{"formula": "BaAg2VS4", "sg": "#23", "xc": "PET-OMat-S (machine-learned potential)", "remark": "without LO-TO splitting", "highest zone-center phonon frequency [cm⁻¹]": 398}
{"formula": "HfZr3CN3", "sg": "#99", "case": "(110) face, 6.9 Å film", "xc": "PBEsol", "surface energy [J/m²]": 1.64}
{"formula": "Sc2Mn2CSi2", "sg": "#139", "xc": "PBEsol+DMFT", "largest lasting moment of a d shell in the paramagnet [μB]": 0.580, "largest instantaneous moment of a d shell [μB]": 1.972}
{"formula": "Ba2TaAs3", "sg": "Cmcm", "case": "(100) surface, 12.8 Å film", "xc": "HSE06", "remark": "doubtful", "density of states within about 0.2 eV of the Fermi level [states/eV per atom]": 0.248}